Task: estimate the r2SCAN+D4 result for titanium nitride bromide in R-3m.
Answer: formation energy -1.60 eV atom⁻¹

Task: estimate the r2SCAN result for TmPt<sub>2</sub>Si<sub>2</sub> in I4/mmm.
Answer: formation energy -1.07 eV atom⁻¹